Computed values

[DFT-r2SCAN] 2H-tungsten diselenide (P63/mmc), complex formed by a P-on-Se substitution and a W-site vacancy, 2H polytype, at the measured lattice, charge -2, C1 but nearly Cs symmetry (remark: the ground state's spin is unsure; may depend on the cell's size and k-points): P-Se bond distance at the defect site = 2.312 angstrom, total magnetic moment (spin contribution) = 1 Bohr magnetons